crystal & symmetry & functional & result \\
\hline
NaSi$_{2}$N$_{3}$ & Cmc2$_{1}$ & r2SCAN & maximum directional lattice thermal conductivity at 300 K from the Boltzmann transport equation with r2SCAN 42.20 W/mK \\
Ca2Sn & Pnma & HSE06 & V/N 32.3 Å3/atom \\